crystal & symmetry & case & theory & theoretical VBM–CBM gap [eV] \\
\hline
trigonal GaB2P2Sb (11-20) surface & P3m1 & 3.6 Å slab & HSEsol & 1.94 \\